Computed values

Calculations on CaAuP in P63/mmc with DFT-r2SCAN yield an interband imaginary permittivity ε″ at 3 eV of 13 and an interband imaginary permittivity ε″ at 5 eV of 7.5.
With DFT-r2SCAN, we obtain for Cu₂Ag₃Zn₇ in P2/m an interband imaginary permittivity ε″ at 0.5 eV of 82, an interband imaginary permittivity ε″ at 0.75 eV of 48, an interband imaginary permittivity ε″ at 1 eV of 43, an interband imaginary permittivity ε″ at 1.25 eV of 31, an interband imaginary permittivity ε″ at 1.5 eV of 32 and an interband imaginary permittivity ε″ at 2 eV of 19.
With DFT-r2SCAN, we obtain for ScCrAs2 in R-3m an interband imaginary permittivity ε″ at 3 eV of 14 and an interband imaginary permittivity ε″ at 5 eV of 9.9.
Calculations on Nb₃Ru in Fm3̄m with DFT-r2SCAN yield an interband imaginary permittivity ε″ at 3 eV of 22 and an interband imaginary permittivity ε″ at 5 eV of 15.